Simulation summary

mTASK run on AuInS2 (R-3m) (remark: doubtful) finished: reciprocal of the direction-averaged inverse hole effective mass = 0.619 m0
PBEsol run on CsLaO2 (R3m) (remark: doubtful) finished: reciprocal of the direction-averaged inverse hole effective mass = 2.920 m0
LDA run on B4PAsSb2 (No. 160) finished: reciprocal of the direction-averaged inverse hole effective mass = 0.242 m0
LDA run on H2As2ZrO6 (No. 147) finished: reciprocal of the direction-averaged inverse hole effective mass = 0.963 m0, polycrystalline shear modulus in the Voigt-Reuss-Hill approximation = 28.99 GPa, modulus of elasticity (Hill average) = 68.18 GPa, c11 = 97.87 GPa, c12 = -6.59 GPa, c13 = 27.23 GPa
r2SCAN+D3(BJ)+SOC run on BeZnCd2S2Se2 (No. 6) finished: reciprocal of the direction-averaged inverse hole effective mass = 0.413 m0, formation energy referenced to the Pmc21 phases of BeCdSSe and ZnCdSSe = 8.300 meV per atom
r2SCAN+D3(BJ)-ATM run on Zr3As2O3 (Cmcm) finished: reciprocal of the direction-averaged inverse hole effective mass = 0.672 m0
r2SCAN+rVV10 run on KCaI2Br (No. 1) (remark: doubtful) finished: reciprocal of the direction-averaged inverse hole effective mass = 1.378 m0
r²SCAN run on LiNbOsPb (No. 216) finished: reciprocal of the direction-averaged inverse hole effective mass = 0.476 m0